[r2SCAN+rVV10] am-HfO2 with a surface F concentration of 6.7 at./nm², C atom (bonded to 2 H, C and Al; C-C 1.54 Å, C-Al 1.96 Å) of intact adsorbed AlEt3, surface coverage 0.84 nm⁻² (remark: one small patch, and a learned potential made the glass; the surface is metastable, as it has a lower form): carbon–hydrogen bond length = 1.10 Å, height relative to the topmost heavy atom of the surface before adsorption = -0.1 Å
[r2SCAN+rVV10] OH-terminated α-cristobalite SiO2(101) bearing 4.9 single Si–OH groups per square nanometer, C atom (in C4H12NO3Si; bonded to H, N, O and C) of the adsorbed product of the step O-SiH2(NEt2)* + O3 → O-SiH2(NEtCHMe-OOOH)* (earlier: SiH2(NEt2)2 binds at O-H and loses NEt2 as HNEt2), surface coverage 0.61 nm⁻² (remark: the product may have lower forms): carbon–hydrogen bond length = 1.09 Å, carbon–nitrogen bond length = 1.42 Å, carbon–oxygen bond length = 1.49 Å, d(C–C) = 1.51 Å, height relative to the topmost heavy atom of the surface before adsorption = 3.0 Å
[r2SCAN+rVV10] clean NiSi(010) (Pnma setting, b the shortest axis), C atom (bonded to 2 H, C and S) of intact adsorbed BuSH, surface coverage 0.89 nm⁻² (remark: the thin slab distorts; the surface is metastable, as it has a lower form; at best metastable, as a reacted form is lower): carbon–hydrogen bond length = 1.09 Å, d(C–C) = 1.52 Å, carbon–sulfur bond length = 1.83 Å, height relative to the topmost heavy atom of the surface before adsorption = 3.0 Å